Calculated properties

With DFT (PBE), we obtain for K₄LiBi₂ in R3̄m a crystallographic density D_x of 3.39 g/cm³, an E_compound − E_competing phases of 55 meV/atom, an E_coh per atom of 1.81 eV per atom and a N(E_F) of 0.14 per eV per atom.

Calculations on TcIr₃PtBe₃ in P4mm with DFT (PBEsol) yield a crystallographic density D_x of 16.05 g/cm³ and a N(E_F) of 0.39 per eV per atom.